{"formula": "TiTaSe (titanium tantalum selenide)", "sg": "P4/nmm", "xc": "r²SCAN+rVV10", "atomic volume [Å3/atom]": 18.6}
{"formula": "HfZr23N12", "sg": "Pmm2", "xc": "DFT-r2SCAN", "atomic volume [Å3/atom]": 16.1}